Calculated properties

| compound | system | functional | vacuum work function [eV] |
|---|---|---|---|
| Al$_{5}$Fe$_{4}$Ir | thin film exposing the (110) face, t ≈ 8 Å, outermost Al atoms replaced with Ga | PBEsol | 4.8 |